ordered Hf0.5Ti0.5C (No. 59)
functional: DFT-PBEsol
DOS within ~0.2 eV of EF: 0.150 states/eV per atom

ZrSnS2Se2 (No. 10)
functional: DFT (LDA)
remark: doubtful
DOS within ~0.2 eV of EF: 0.182 states/eV per atom